Calculations on ordered HfSi0.75Ge0.25 [P2/m] with SCAN (remark: doubtful: it includes the strain energy of another functional's geometry) yield an E_form of -0.46 eV/atom.